DFT results

tetragonal YAu4Ag2 (I4/mmm) was studied in MN12-L, where its density of states within about 0.2 eV of the Fermi level equals 0.478 states/eV per atom.